Within r2SCAN with HSE06's shift, amorphous Si30S38Se32 (remark: a learned potential made the glass) is found to have a refractive index at a wavelength of 1550 nm of 1.964. Within r2SCAN with HSE06's shift, amorphous As38Se47Te15 (remark: a learned potential made the glass; this method failed a lab check: Tauc gap, between like materials) is found to have a theoretical Tauc-plot optical bandgap of 1.32 eV. Ge-Te-As-Sn glass (31 at.% Te, 20 at.% As and 8 at.% Sn, balance Ge) was studied in r2SCAN with HSE06's shift (remark: a learned potential made the glass), where its refractive index at a wavelength of 1550 nm equals 5.024. Within r2SCAN with HSE06's shift, Se-Ge-Ga glass (28 at.% Ge and 23 at.% Ga, balance Se) (remark: a learned potential made the glass) is found to have a refractive index at a wavelength of 1550 nm of 3.561.